Relaxed structures from a DFT study of these cases:
- the reaction CoCl2* + NH3(g) → CoCl2(NH3)* at a top Co atom (originally bonded to 5 O) on bare CoO(100)
- the reaction CoCl2(NH3)* + 2 H* (on O) → Co vacancy holding 2 H + CoCl2(NH3)(g) at a top Co atom (originally bonded to 5 O) on bare CoO(100)
- the reaction Co* + 2 HCl(g) + NH3(g) → Co vacancy holding 2 H + CoCl2(NH3)(g) at a top Co atom (originally bonded to 5 O) on bare CoO(100)
- the etch reaction CoO(s) + 2 HCl(g) + NH3(g) → CoCl2(NH3)(g) + H2O(g) of bulk CoO (Fm-3m)
- a top Co atom (originally bonded to 5 O) carrying 2 Cl (the surface has 2 H on its O atoms) on bare CoO(100)
- a top Co atom (originally bonded to 5 O) carrying 2 Cl and 1 NH3 (the surface has 2 H on its O atoms) on bare CoO(100)

They can include metastable forms and reference structures, such as a clean host or a free molecule. Learned potentials proposed many of the starting structures, and made any amorphous part.

A slab (Cl2Co64H5NO64), relaxed in r2SCAN+rVV10 with the first 32 atoms held:
136
Lattice="11.9444 0 0 2.9861 11.9028 0 0 0 25" pbc="T T F"
Co 1.493 1.45 6.023
Co 4.479 1.45 6.024
Co 7.465 1.45 6.023
Co 10.451 1.45 6.024
O 2.986 2.96 6
O 5.972 2.96 6
O 8.958 2.96 6
O 11.944 2.96 6
Co 1.493 4.425 6.023
Co 4.479 4.425 6.024
Co 7.465 4.425 6.024
Co 10.452 4.425 6.024
O 2.986 5.935 6
O 5.972 5.935 6
O 8.958 5.935 6
O 11.944 5.935 6
Co 4.479 7.401 6.023
Co 7.465 7.401 6.024
Co 10.451 7.401 6.024
Co 13.438 7.401 6.024
O 2.986 8.911 6
O 5.972 8.911 6
O 8.958 8.911 6
O 11.944 8.911 6
Co 4.479 10.377 6.023
Co 7.465 10.377 6.024
Co 10.451 10.377 6.023
Co 13.438 10.377 6.024
O 2.986 11.887 6
O 5.972 11.887 6
O 8.958 11.887 6
O 11.944 11.887 6
Co 2.987 0.024 8.088
Co 5.974 0.02 8.089
Co 8.962 0.022 8.091
Co 11.945 0.028 8.092
O 1.498 1.523 8.12
O 4.479 1.519 8.119
O 7.459 1.522 8.113
O 10.451 1.516 8.11
Co 2.99 3.014 8.106
Co 5.956 3.006 8.107
Co 8.953 3 8.092
Co 11.951 3.006 8.101
O 1.488 4.484 8.146
O 4.485 4.495 8.117
O 7.445 4.495 8.123
O 10.451 4.489 8.114
Co 2.989 5.975 8.102
Co 5.945 5.975 8.124
Co 8.955 5.973 8.086
Co 11.963 5.974 8.106
O 7.448 7.447 8.118
O 4.481 7.478 8.14
O 10.461 7.457 8.116
O 13.446 7.48 8.118
Co 2.99 8.938 8.126
Co 5.959 8.945 8.1
Co 8.962 8.943 8.083
Co 11.96 8.938 8.108
O 4.462 10.437 8.12
O 7.463 10.433 8.104
O 10.467 10.435 8.105
O 13.451 10.433 8.126
O 2.998 0.029 10.167
O 5.995 0.017 10.178
O 8.951 0.028 10.188
O 11.945 0.034 10.191
Co 1.505 1.524 10.214
Co 4.486 1.514 10.224
Co 7.456 1.516 10.206
Co 10.454 1.513 10.206
O 3.023 3.035 10.24
O 5.928 3.029 10.238
O 8.955 2.979 10.194
O 11.947 3.008 10.205
Co 7.446 4.482 10.208
Co 10.446 4.489 10.198
O 2.99 5.989 10.151
O 8.953 5.954 10.176
O 11.962 6.008 10.218
Co 7.454 7.472 10.188
Co 10.459 7.468 10.214
O 5.962 8.946 10.195
O 11.981 8.931 10.228
O 8.973 8.956 10.161
Co 4.489 10.446 10.205
Co 7.475 10.439 10.195
Co 10.463 10.438 10.195
Co 13.44 10.443 10.216
Co 1.532 4.546 10.305
Co 4.434 4.537 10.299
O 5.925 5.966 10.321
Co 4.455 7.433 10.311
Co 13.486 7.437 10.281
O 2.981 8.933 10.329
O 7.53 7.536 12.242
Co 5.975 0.049 12.284
Co 3.018 0.069 12.278
Co 8.971 0.088 12.293
Co 11.946 0.102 12.29
O 4.501 1.428 12.285
O 1.498 1.494 12.316
O 7.494 1.524 12.33
O 10.438 1.555 12.332
Co 6.069 2.935 12.324
Co 2.826 2.976 12.305
Co 11.848 2.999 12.291
Co 8.944 3.053 12.288
O 7.472 4.496 12.28
O 10.367 4.527 12.322
Co 11.857 5.877 12.298
Co 8.944 6.045 12.255
O 10.392 7.5 12.287
Co 8.983 8.998 12.273
Co 6.047 9.078 12.295
Co 11.849 9.081 12.304
O 7.508 10.445 12.298
O 10.445 10.498 12.311
O 13.424 10.535 12.287
O 4.537 10.558 12.269
O 1.317 4.365 12.392
Co 6.169 6.074 12.416
O 4.655 7.638 12.385
Co 3.04 9.204 12.385
O 13.103 7.5 12.467
O 4.47 4.137 12.563
H 13.651 7.465 13.262
H 4.485 4.659 13.377
H 2.143 5.171 13.764
Co 4.057 7.054 14.071
N 2.622 5.64 14.566
Cl 5.906 5.965 14.825
Cl 2.923 8.894 14.781
H 3.033 4.908 15.141
H 1.9 6.07 15.139

A slab (Cl2Co64H5NO64), relaxed in r2SCAN+rVV10 with the first 32 atoms held:
136
Lattice="11.9444 0 0 2.9861 11.9028 0 0 0 25" pbc="T T F"
Co 1.493 1.45 6.023
Co 4.479 1.45 6.024
Co 7.465 1.45 6.023
Co 10.451 1.45 6.024
O 2.986 2.96 6
O 5.972 2.96 6
O 8.958 2.96 6
O 11.944 2.96 6
Co 1.493 4.425 6.023
Co 4.479 4.425 6.024
Co 7.465 4.425 6.024
Co 10.452 4.425 6.024
O 2.986 5.935 6
O 5.972 5.935 6
O 8.958 5.935 6
O 11.944 5.935 6
Co 4.479 7.401 6.023
Co 7.465 7.401 6.024
Co 10.451 7.401 6.024
Co 13.438 7.401 6.024
O 2.986 8.911 6
O 5.972 8.911 6
O 8.958 8.911 6
O 11.944 8.911 6
Co 4.479 10.377 6.023
Co 7.465 10.377 6.024
Co 10.451 10.377 6.023
Co 13.438 10.377 6.024
O 2.986 11.887 6
O 5.972 11.887 6
O 8.958 11.887 6
O 11.944 11.887 6
Co 2.99 0.023 8.093
Co 5.975 0.024 8.094
Co 8.959 0.021 8.095
Co 11.94 0.022 8.092
O 1.5 1.52 8.123
O 4.474 1.525 8.124
O 7.454 1.521 8.117
O 10.442 1.519 8.106
Co 2.983 3.007 8.117
Co 5.963 3.006 8.109
Co 8.955 3 8.093
Co 11.945 3.001 8.087
O 1.487 4.476 8.138
O 4.476 4.477 8.126
O 7.46 4.487 8.122
O 10.457 4.501 8.116
Co 2.982 5.979 8.094
Co 5.958 5.975 8.104
Co 8.957 5.978 8.089
Co 11.96 5.973 8.122
O 4.482 7.474 8.124
O 7.467 7.459 8.11
O 10.467 7.456 8.128
O 13.421 7.46 8.116
Co 2.982 8.939 8.108
Co 5.969 8.945 8.095
Co 8.967 8.946 8.091
Co 11.961 8.944 8.113
O 4.478 10.447 8.112
O 7.475 10.441 8.104
O 10.463 10.436 8.117
O 13.44 10.44 8.118
O 2.973 5.987 10.143
O 3.003 0.03 10.186
O 5.98 0.027 10.195
O 8.947 0.04 10.195
O 11.925 0.038 10.179
Co 1.494 1.513 10.214
Co 4.48 1.536 10.225
Co 7.452 1.522 10.213
Co 10.44 1.503 10.214
O 5.941 3.032 10.243
O 8.961 2.98 10.198
O 11.934 3.009 10.166
Co 7.45 4.496 10.221
Co 10.431 4.508 10.198
O 5.964 5.97 10.213
O 8.958 5.98 10.187
Co 7.472 7.478 10.202
Co 10.48 7.479 10.224
O 2.973 8.949 10.207
O 11.993 8.934 10.238
O 5.998 8.962 10.177
O 8.978 8.956 10.189
Co 4.481 10.445 10.199
Co 10.467 10.443 10.212
Co 13.438 10.431 10.237
Co 7.48 10.451 10.2
O 2.982 3.036 10.303
Co 1.533 4.536 10.283
Co 4.424 4.544 10.258
O 11.97 5.986 10.322
Co 4.456 7.435 10.28
Co 13.487 7.426 10.275
Co 11.789 2.978 12.167
Co 11.925 0.044 12.293
Co 2.991 0.059 12.283
Co 5.969 0.079 12.291
Co 8.957 0.082 12.308
O 1.459 1.442 12.279
O 4.503 1.52 12.301
O 7.473 1.541 12.335
Co 6.055 3.01 12.349
Co 8.9 3.074 12.287
O 7.458 4.532 12.312
O 10.339 4.514 12.295
Co 8.93 6.046 12.278
Co 5.994 6.163 12.295
O 7.538 7.505 12.314
O 10.449 7.538 12.303
O 4.652 7.659 12.327
Co 3.158 9.005 12.3
Co 8.959 9.017 12.288
Co 6.035 9.062 12.276
Co 11.874 9.076 12.34
O 4.489 10.514 12.291
O 7.484 10.48 12.314
O 10.432 10.498 12.32
O 13.418 10.55 12.304
O 10.416 1.554 12.41
Co 2.938 2.865 12.402
O 1.292 4.313 12.411
O 4.673 4.537 12.431
Co 11.774 5.972 12.42
O 13.461 7.77 12.434
H 4.108 4.785 13.176
H 13.634 7.21 13.205
Co 1.087 4.103 14.285
H 11.068 2.256 14.403
Cl 12.224 6.151 14.83
Cl 3.07 3.203 14.854
N 11.564 2.858 15.069
H 10.862 3.434 15.525
H 11.978 2.25 15.77

A slab (Cl2Co64H5NO64), relaxed in r2SCAN+rVV10 with the first 32 atoms held:
136
Lattice="11.9444 0 0 2.9861 11.9028 0 0 0 25" pbc="T T F"
Co 1.493 1.45 6.023
Co 4.479 1.45 6.024
Co 7.465 1.45 6.023
Co 10.451 1.45 6.024
O 2.986 2.96 6
O 5.972 2.96 6
O 8.958 2.96 6
O 11.944 2.96 6
Co 1.493 4.425 6.023
Co 4.479 4.425 6.024
Co 7.465 4.425 6.024
Co 10.452 4.425 6.024
O 2.986 5.935 6
O 5.972 5.935 6
O 8.958 5.935 6
O 11.944 5.935 6
Co 4.479 7.401 6.023
Co 7.465 7.401 6.024
Co 10.451 7.401 6.024
Co 13.438 7.401 6.024
O 2.986 8.911 6
O 5.972 8.911 6
O 8.958 8.911 6
O 11.944 8.911 6
Co 4.479 10.377 6.023
Co 7.465 10.377 6.024
Co 10.451 10.377 6.023
Co 13.438 10.377 6.024
O 2.986 11.887 6
O 5.972 11.887 6
O 8.958 11.887 6
O 11.944 11.887 6
Co 2.991 0.024 8.092
Co 5.974 0.025 8.094
Co 8.959 0.021 8.095
Co 11.94 0.022 8.092
O 1.5 1.52 8.124
O 4.475 1.525 8.124
O 7.457 1.521 8.118
O 10.443 1.518 8.109
Co 2.984 3.008 8.117
Co 5.963 3.007 8.109
Co 8.955 3.001 8.093
Co 11.945 3.001 8.088
O 1.487 4.476 8.138
O 4.477 4.476 8.127
O 7.46 4.488 8.123
O 10.456 4.5 8.117
Co 2.984 5.977 8.093
Co 5.958 5.976 8.105
Co 8.957 5.978 8.091
Co 11.958 5.971 8.122
O 4.482 7.474 8.125
O 7.466 7.459 8.111
O 10.465 7.457 8.128
O 13.42 7.461 8.114
Co 2.983 8.94 8.106
Co 5.969 8.945 8.096
Co 8.966 8.946 8.092
Co 11.958 8.944 8.111
O 4.478 10.448 8.111
O 7.474 10.441 8.105
O 10.462 10.437 8.117
O 13.439 10.44 8.117
O 2.978 5.983 10.14
O 3.003 0.033 10.186
O 5.98 0.03 10.195
O 8.95 0.035 10.199
O 11.923 0.033 10.181
Co 1.494 1.515 10.213
Co 4.481 1.538 10.225
Co 7.453 1.523 10.213
Co 10.441 1.503 10.213
O 5.941 3.034 10.244
O 8.963 2.981 10.199
O 11.935 3.008 10.171
Co 7.45 4.499 10.222
Co 10.432 4.508 10.206
O 5.962 5.971 10.215
O 8.96 5.98 10.191
Co 7.471 7.479 10.203
Co 10.48 7.481 10.226
O 11.99 8.934 10.234
O 2.973 8.952 10.202
O 5.995 8.964 10.178
O 8.975 8.958 10.189
Co 4.484 10.446 10.196
Co 10.464 10.442 10.211
Co 13.438 10.43 10.235
Co 7.479 10.451 10.202
O 2.985 3.037 10.305
Co 1.533 4.534 10.284
Co 4.426 4.544 10.257
O 11.965 5.978 10.317
Co 4.454 7.436 10.281
Co 13.487 7.418 10.261
Co 11.789 2.977 12.179
Co 11.926 0.047 12.292
Co 2.992 0.062 12.284
Co 5.965 0.082 12.292
Co 8.956 0.085 12.306
O 1.458 1.446 12.275
O 4.502 1.524 12.302
O 7.472 1.543 12.334
Co 6.055 3.014 12.348
Co 8.899 3.075 12.285
O 7.461 4.532 12.312
O 10.344 4.517 12.316
Co 8.932 6.051 12.279
Co 5.988 6.17 12.295
O 7.533 7.509 12.312
O 10.449 7.547 12.305
O 4.64 7.668 12.329
Co 3.149 9.019 12.29
Co 8.962 9.019 12.293
Co 6.029 9.066 12.278
Co 11.881 9.094 12.338
O 4.49 10.523 12.289
O 7.484 10.483 12.317
O 10.429 10.506 12.318
O 13.421 10.533 12.32
O 10.417 1.545 12.394
Co 2.934 2.868 12.402
O 1.293 4.316 12.41
O 4.676 4.544 12.434
Co 11.789 5.99 12.415
O 13.445 7.738 12.384
H 4.108 4.782 13.18
H 13.669 7.209 13.164
Co 1.084 4.143 14.289
H 11.136 2.229 14.537
Cl 3.046 3.201 14.85
Cl 12.274 6.215 14.829
N 11.422 3.07 15.041
H 10.625 3.703 15.024
H 11.592 2.809 16.008

A slab (Cl2Co64H5NO64), relaxed in r2SCAN+rVV10 with the first 32 atoms held:
136
Lattice="11.9444 0 0 2.9861 11.9028 0 0 0 25" pbc="T T F"
Co 1.493 1.45 6.023
Co 4.479 1.45 6.024
Co 7.465 1.45 6.023
Co 10.451 1.45 6.024
O 2.986 2.96 6
O 5.972 2.96 6
O 8.958 2.96 6
O 11.944 2.96 6
Co 1.493 4.425 6.023
Co 4.479 4.425 6.024
Co 7.465 4.425 6.024
Co 10.452 4.425 6.024
O 2.986 5.935 6
O 5.972 5.935 6
O 8.958 5.935 6
O 11.944 5.935 6
Co 4.479 7.401 6.023
Co 7.465 7.401 6.024
Co 10.451 7.401 6.024
Co 13.438 7.401 6.024
O 2.986 8.911 6
O 5.972 8.911 6
O 8.958 8.911 6
O 11.944 8.911 6
Co 4.479 10.377 6.023
Co 7.465 10.377 6.024
Co 10.451 10.377 6.023
Co 13.438 10.377 6.024
O 2.986 11.887 6
O 5.972 11.887 6
O 8.958 11.887 6
O 11.944 11.887 6
Co 2.986 0.024 8.088
Co 5.975 0.02 8.089
Co 8.963 0.022 8.091
Co 11.944 0.027 8.093
O 1.496 1.521 8.118
O 4.481 1.518 8.117
O 7.461 1.522 8.112
O 10.452 1.517 8.11
Co 2.991 3.01 8.104
Co 5.958 3.005 8.106
Co 8.953 3.002 8.091
Co 11.95 3.005 8.1
O 1.49 4.482 8.141
O 4.485 4.495 8.117
O 7.445 4.498 8.122
O 10.451 4.491 8.114
Co 2.989 5.976 8.105
Co 5.948 5.977 8.122
Co 8.955 5.974 8.087
Co 11.962 5.975 8.106
O 7.446 7.448 8.118
O 4.478 7.477 8.143
O 10.462 7.458 8.116
O 13.447 7.479 8.119
Co 2.988 8.938 8.127
Co 5.958 8.946 8.102
Co 8.962 8.944 8.083
Co 11.961 8.939 8.109
O 4.461 10.437 8.121
O 7.463 10.434 8.103
O 10.468 10.435 8.105
O 13.451 10.433 8.127
O 2.996 0.032 10.167
O 5.994 0.021 10.178
O 8.95 0.03 10.187
O 11.944 0.038 10.191
Co 1.502 1.526 10.211
Co 4.485 1.518 10.222
Co 7.456 1.52 10.206
Co 10.453 1.516 10.205
O 3.019 3.034 10.227
O 5.927 3.035 10.234
O 8.954 2.982 10.193
O 11.948 3.016 10.203
Co 7.446 4.488 10.208
Co 10.449 4.493 10.201
O 2.983 5.988 10.163
O 8.953 5.956 10.176
O 11.965 6.01 10.222
Co 7.455 7.475 10.19
Co 10.459 7.471 10.214
O 11.984 8.933 10.23
O 5.962 8.951 10.198
O 8.972 8.96 10.159
Co 4.487 10.448 10.207
Co 7.474 10.443 10.196
Co 10.462 10.441 10.196
Co 13.439 10.446 10.218
Co 1.527 4.534 10.286
Co 4.432 4.542 10.284
O 5.929 5.969 10.321
Co 4.454 7.434 10.32
Co 13.482 7.437 10.29
O 2.977 8.933 10.333
O 7.529 7.539 12.244
Co 3.015 0.077 12.277
Co 5.971 0.057 12.284
Co 8.97 0.093 12.292
Co 11.945 0.107 12.292
O 4.496 1.439 12.282
O 1.497 1.505 12.312
O 7.492 1.528 12.328
O 10.439 1.561 12.329
Co 6.072 2.944 12.321
Co 2.833 2.989 12.298
Co 11.855 3.006 12.296
Co 8.948 3.059 12.287
O 7.477 4.501 12.282
O 10.375 4.531 12.323
Co 11.874 5.879 12.297
Co 8.95 6.052 12.256
O 10.389 7.506 12.278
Co 8.98 9.003 12.272
Co 6.045 9.086 12.299
Co 11.846 9.088 12.308
O 7.507 10.453 12.3
O 10.442 10.503 12.309
O 13.424 10.54 12.289
O 4.534 10.565 12.271
O 1.325 4.373 12.391
Co 6.171 6.077 12.423
O 4.655 7.646 12.397
Co 3.038 9.206 12.39
O 13.096 7.511 12.494
O 4.477 4.154 12.559
H 13.63 7.491 13.3
H 4.488 4.66 13.384
H 2.146 5.175 13.769
Co 4.056 7.057 14.081
N 2.623 5.641 14.573
Cl 5.908 5.969 14.831
Cl 2.924 8.9 14.79
H 3.033 4.907 15.147
H 1.9 6.068 15.147
